Within SevenNet-l3i5 (machine-learned potential), ordered Ta<sub>3</sub>W<sub>0.5</sub>Mo<sub>0.5</sub> [No. 139] (remark: without LO-TO splitting) is found to have a highest-frequency Γ mode without LO–TO splitting of 185 cm⁻¹.
Within DFT (PBEsol), ordered Mg<sub>0.2</sub>Cd<sub>0.6</sub>Hg<sub>0.2</sub>Se<sub>0.2</sub>Te<sub>0.8</sub> [No. 1] is found to have a mean atomic volume of 32.8 Å³ per atom.